SrPt<sub>2</sub>O<sub>6</sub> (P-31m) (temperature: 300 K) was studied in r²SCAN (remark: metallic, and in good metals electrons carry most of the heat; the lattice part leaves out scattering by electrons, so may be too high), where its a-axis κ<sub>ph</sub> within one 100 nm crystallite equals 6.7 W/m·K, its grain-interior phonon thermal conductivity parallel to b at 100 nm grain size equals 6.7 W/m·K and its intragrain lattice thermal conductivity along c for a grain size of 100 nm equals 2.2 W/m·K.
Within r²SCAN, orthorhombic BZBP (Pmn2_1, no. 31) (at T = 600 K) is found to have an a-axis κ<sub>ph</sub> within one 100 nm crystallite of 1.3 W/m·K, a grain-interior phonon thermal conductivity parallel to b at 100 nm grain size of 0.82 W/m·K and an intragrain lattice thermal conductivity along c for a grain size of 100 nm of 1.0 W/m·K.
Within r²SCAN, HoMoO4F (P21/c) (at 600 K) is found to have an a-axis κ<sub>ph</sub> within one 100 nm crystallite of 1.4 W/m·K, a grain-interior phonon thermal conductivity parallel to b at 100 nm grain size of 1.2 W/m·K and an intragrain lattice thermal conductivity along c for a grain size of 100 nm of 1.5 W/m·K.
Sr<sub>3</sub>ScIrO<sub>6</sub> (R-3c) (temperature: 600 K) was studied in r²SCAN, where its a-axis κ<sub>ph</sub> within one 100 nm crystallite equals 2.1 W/m·K, its grain-interior phonon thermal conductivity parallel to b at 100 nm grain size equals 2.1 W/m·K and its intragrain lattice thermal conductivity along c for a grain size of 100 nm equals 3.9 W/m·K.
Ca<sub>2</sub>N<sub>2</sub>F (C2/c) (temperature: 300 K) was studied in r²SCAN (remark: metallic, and in good metals electrons carry most of the heat; the lattice part leaves out scattering by electrons, so may be too high), where its a-axis κ<sub>ph</sub> within one 100 nm crystallite equals 4.6 W/m·K, its grain-interior phonon thermal conductivity parallel to b at 100 nm grain size equals 5.3 W/m·K and its intragrain lattice thermal conductivity along c for a grain size of 100 nm equals 7.1 W/m·K.
Within r2SCAN+rVV10, Na<sub>2</sub>AuSb (Cmcm) (temperature: 300 K) is found to have an a-axis κ<sub>ph</sub> within one 100 nm crystallite of 0.67 W/m·K, a grain-interior phonon thermal conductivity parallel to b at 100 nm grain size of 0.55 W/m·K and an intragrain lattice thermal conductivity along c for a grain size of 100 nm of 0.95 W/m·K.
Within r²SCAN, Zr2FePtSb2 (I-42d) (at 600 K) is found to have an a-axis κ<sub>ph</sub> within one 100 nm crystallite of 3.5 W/m·K, a grain-interior phonon thermal conductivity parallel to b at 100 nm grain size of 3.5 W/m·K and an intragrain lattice thermal conductivity along c for a grain size of 100 nm of 3.4 W/m·K.
YFeW2O8 (P-1) (at 600 K) was studied in r2SCAN+U, where its a-axis κ<sub>ph</sub> within one 100 nm crystallite equals 1.9 W/m·K, its grain-interior phonon thermal conductivity parallel to b at 100 nm grain size equals 1.3 W/m·K and its intragrain lattice thermal conductivity along c for a grain size of 100 nm equals 1.5 W/m·K.
MgAlCrS<sub>4</sub> (Imma) (temperature: 300 K) was studied in r²SCAN, where its a-axis κ<sub>ph</sub> within one 100 nm crystallite equals 6.9 W/m·K, its grain-interior phonon thermal conductivity parallel to b at 100 nm grain size equals 8.2 W/m·K and its intragrain lattice thermal conductivity along c for a grain size of 100 nm equals 7.0 W/m·K.
Sr<sub>3</sub>(BO<sub>3</sub>)P (P6<sub>3</sub>/mmc) (temperature: 300 K) was studied in r²SCAN, where its a-axis κ<sub>ph</sub> within one 100 nm crystallite equals 2.2 W/m·K, its grain-interior phonon thermal conductivity parallel to b at 100 nm grain size equals 2.2 W/m·K and its intragrain lattice thermal conductivity along c for a grain size of 100 nm equals 1.8 W/m·K.
diaspore (aluminum oxide hydroxide) (Pnma) (temperature: 300 K) was studied in r²SCAN, where its a-axis κ<sub>ph</sub> within one 100 nm crystallite equals 14 W/m·K, its grain-interior phonon thermal conductivity parallel to b at 100 nm grain size equals 33 W/m·K and its intragrain lattice thermal conductivity along c for a grain size of 100 nm equals 13 W/m·K.
Within r²SCAN, Ca2CdP2 (Cmc21) (at 600 K) is found to have an a-axis κ<sub>ph</sub> within one 100 nm crystallite of 1.4 W/m·K, a grain-interior phonon thermal conductivity parallel to b at 100 nm grain size of 0.84 W/m·K and an intragrain lattice thermal conductivity along c for a grain size of 100 nm of 1.0 W/m·K.